Q: What does r2SCAN+rVV10 give for BaSrZnTeO₆ (P4₂/nnm)?
A: The average volume per atom is 12.9 Å³ per atom.